Calculated properties

Formula & Case & Functional & Remark & net GPC (Cu, 400 °C) [atoms/nm²] \\
\hline
thermal ALD of Cu on Cu(111) from Cu(acac)2, then O3 & doses: 10 Pa for 2 s then 100 Pa for 10 s, with 5 s purges, acac: acetylacetonate & a mean-field microkinetic model on RPBE//rev-vdW-DF2 (worse than guessing on published processes) & this model missed its lab check; the growth of metal is probably false, as such processes give oxides; the precursor already loosens a ligand as it lands; the model has no sink for the precursor's carbon, so any that stays limits growth; saturation is unsure, as dense layers rebuild the surface; no growth of Cu; that may be false, as this functional puts deposition too far uphill & 0.00 \\